| formula | space group | case | theory | remark | result |
|---|---|---|---|---|---|
| CoYGe2 | No. 63 | - | LAK | not checked against measurements | ballistic conductance per area (across the (111) plane) 0.643 ×10¹⁵ S/m²; ballistic conductance per area (mean over all planes) 0.548 ×10¹⁵ S/m² |
| oxygen vacancy with incorporated nitrogen near the interface between amorphous Al2O3 and the amorphous InGa3Zn2O8 beneath it | - | d_int = 5.2 Å (in a-Al2O3, from interface #1) | r2SCAN meta-GGA | one site in one model; shallow levels aren't counted; the defect moves or rebonds away from this site; includes a wider rearrangement of the stack; a more oxidized form may be more stable | stable charge with the Fermi level at the VBM of amorphous InGa3Zn2O8 5 e |
| bimolecular gas-phase insertion step SiHCl + SiBr4 → SiHBrClSiBr3 | - | - | transition-state theory with Eckart tunneling on ωB97M-V//ωB97X-D3(BJ) | this method missed its lab check on rates; may be far slower at low pressure | log10 of the reaction probability per collision (100 °C, high-pressure limit) -6.4; log10 of the reaction probability per collision (200 °C, high-pressure limit) -6.1; log10 of the reaction probability per collision (300 °C, high-pressure limit) -5.9; log10 of the reaction probability per collision (400 °C, high-pressure limit) -5.7 |
| initially bare TiN(100), after 5.6 exchanges per nm² of N for O | - | one impact of a neutral 25 eV Ar atom, at normal incidence, lateral offsets 1.02 Å from O at the top and 1.35 Å from Ti 0.2 Å down from the top, surface at 0 K, at F_max on the projectile | r2SCAN meta-GGA | not checked against measurements; one trajectory, not a mean | potential energy (relative to the slab at rest and the projectile far away) 12.14 eV |
| gallium antimonide-I | - | complex of antisite Ga on the Sb sublattice and the Sb vacancy (Ga_Sb–V_Sb), lowest formation energy configuration for each q | HSE06 hybrid DFT | not checked against measurements | lowest principal value of the elastic dipole (positive if it expands the crystal) (charge -1, Fermi level at the valence band top) -14.8 eV; middle principal value of the elastic dipole (positive if it expands the crystal) (charge -1, Fermi level at the valence band top) -4.4 eV; highest principal value of the elastic dipole (positive if it expands the crystal) (charge -1, Fermi level at the valence band top) -2.4 eV |
| CH3OH* → CH3O* + H* on Ru(0001) precovered with 1.3 dmbd nm⁻² | - | 1.59 nm² cell, dmbd: 2,3-dimethylbutadiene | optB88-vdW//rev-vdW-DF2 | the same calculation in rev-vdW-DF2 missed its lab check on clean surfaces' barriers; any barrier to entering the layer is left out | energy of the transition state relative to the gas-phase reactant -0.07 eV |
| one strontium atom on an unsupported GaS monolayer with one sulfur vacancy on the upper side | - | - | HSE06+rVV10 on r²SCAN+rVV10 geometries | the same calculation in r2SCAN+rVV10 missed its lab check | binding energy (at its deepest site, against the free atom, positive if bound) 2.83 eV; energy relative to the free atom (at the transition state for passing through) -0.58 eV; energy relative to an adatom on the pristine sheet (at its deepest site) -1.39 eV; energy relative to an adatom on the pristine sheet (at the transition state for passing through) 0.86 eV |
| amorphous In-Ga-Zn oxide (In:Ga:Zn = 2:3:1) | - | In atom (neighbours O at 2.08, 2.11, 2.16, 2.40 and 2.60 Å; H at 1.80 Å; nearest metal Zn at 3.05 Å; 1.8 Å from the defect) at interstitial H (charge -1; as H on metal; nearest metals In at 1.8 Å, Zn at 1.9 Å, Ga at 2.3 Å, In at 2.6 Å and In at 3.5 Å) | HSE06 ΔSCF on r²SCAN geometries | not checked against measurements; a learned potential made the glass; usually not the lowest form at this charge; includes a lasting rearrangement of the glass; without the cell's charged background, about 0.2 eV higher per unit of positive charge | core-level In 3d binding-energy shift (relative to its element's mean in the defect-free film) 0.14 eV |